First-principles data

Li₂PtP (R3m, No. 160)
functional: r²SCAN
ρ: 6.77 g/cc
E_compound − E_competing phases: -29 meV/atom
DOS at EF: 0.27 per eV per atom

LiZr3Fe8 (P-4m2)
functional: r²SCAN
ρ: 6.99 g/cc
E_compound − E_competing phases: 85 meV/atom
atomisation energy per atom: 4.73 eV/atom
DOS at EF: 0.53 per eV per atom

KNa₂BP₂ (C2/m, No. 12)
functional: r2SCAN+rVV10
ρ: 1.74 g/cc
E_compound − E_competing phases: 30 meV/atom
atomisation energy per atom: 3.23 eV/atom

NaTa₂O₅ (Cmmm, No. 65)
functional: r2SCAN+rVV10
ρ: 7.99 g/cc
E_compound − E_competing phases: 99 meV/atom
atomisation energy per atom: 6.87 eV/atom
DOS at EF: 0.18 per eV per atom

K2Hg3Se4 (Pbcn)
functional: r2SCAN+rVV10
ρ: 6.34 g/cc
E_compound − E_competing phases: -29 meV/atom
atomisation energy per atom: 2.36 eV/atom
measured: density = 6.42 g/cm³ (orthorhombic, 153 K, X-ray density, X-ray diffraction)

BaB2Se4 (Cccm)
functional: r2SCAN+rVV10
ρ: 4.63 g/cc
E_compound − E_competing phases: 17 meV/atom
atomisation energy per atom: 4.51 eV/atom

Ba₂HgAs₂ (Pmm2, No. 25)
functional: r2SCAN+rVV10
ρ: 6.45 g/cc
E_compound − E_competing phases: 67 meV/atom
atomisation energy per atom: 3.29 eV/atom

Sr₂GaPb (Amm2, No. 38)
functional: r²SCAN
ρ: 5.55 g/cc
E_compound − E_competing phases: 50 meV/atom
atomisation energy per atom: 2.94 eV/atom

AgCdVO₄ (Cmcm, No. 63)
functional: r²SCAN
ρ: 5.62 g/cc
atomisation energy per atom: 4.52 eV/atom

Zr₂CCl₂ (R3̄m, No. 166)
functional: r2SCAN+rVV10
ρ: 4.81 g/cc
atomisation energy per atom: 6.25 eV/atom
DOS at EF: 0.282 per eV per atom

potassium tetrasilicate (P3̄, No. 147)
functional: r²SCAN
ρ: 2.30 g/cc
atomisation energy per atom: 5.90 eV/atom
measured: K2Si4O9 (phase not stated): density = 2.335 g/cm³

Th₂Mo₂C₃ (C2/m, No. 12)
functional: GGA-PBEsol
ρ: 10.50 g/cc
DOS at EF: 0.35 per eV per atom

rocksaline MgMoN₂
functional: r²SCAN
ρ: 6.38 g/cc
E_compound − E_competing phases: -217 meV/atom
atomisation energy per atom: 5.30 eV/atom

RaSr₂ (P6₃/mmc, No. 194)
functional: r²SCAN
ρ: 3.37 g/cc
atomisation energy per atom: 1.63 eV/atom

TlPo₂ (I4/mmm, No. 139)
functional: r2SCAN+rVV10
ρ: 8.64 g/cc
E_compound − E_competing phases: 61 meV/atom
atomisation energy per atom: 2.50 eV/atom
DOS at EF: 0.37 per eV per atom

potassium dimolybdate (P1̄, No. 2)
functional: r²SCAN
ρ: 3.61 g/cc
E_compound − E_competing phases: -20 meV/atom
atomisation energy per atom: 5.24 eV/atom

MgPd₅As (P4/mmm, No. 123)
functional: r²SCAN
ρ: 9.52 g/cc
E_compound − E_competing phases: -58 meV/atom
atomisation energy per atom: 4.11 eV/atom
DOS at EF: 0.26 per eV per atom

BaRhH₈ (Fm3̄m, No. 225)
functional: r²SCAN
ρ: 4.61 g/cc
E_compound − E_competing phases: 184 meV/atom
atomisation energy per atom: 2.80 eV/atom
DOS at EF: 0.09 per eV per atom

MgPdGa (P6₃/mmc, No. 194)
functional: r²SCAN
ρ: 6.86 g/cc
E_compound − E_competing phases: 29 meV/atom
atomisation energy per atom: 3.45 eV/atom
DOS at EF: 0.29 per eV per atom

RbFeSeS (Immm)
functional: r2SCAN+rVV10
ρ: 3.83 g/cc
E_compound − E_competing phases: 3 meV/atom
atomisation energy per atom: 3.87 eV/atom

potassium hexahydridosilicate (P6₃mc, No. 186)
functional: r²SCAN
ρ: 1.65 g/cc
E_compound − E_competing phases: 8 meV/atom
atomisation energy per atom: 2.51 eV/atom

Cu2ScInO4 (R-3m)
functional: r²SCAN
ρ: 5.52 g/cc
E_compound − E_competing phases: 17 meV/atom
atomisation energy per atom: 5.15 eV/atom

Ac₂NbO₄N (Pnma, No. 62)
functional: r2SCAN+rVV10
ρ: 7.55 g/cc
E_compound − E_competing phases: 12 meV/atom
atomisation energy per atom: 6.94 eV/atom

LiIn₂Se₃I (Cm, No. 8)
functional: r2SCAN+rVV10
ρ: 4.80 g/cc
E_compound − E_competing phases: 16 meV/atom
atomisation energy per atom: 3.21 eV/atom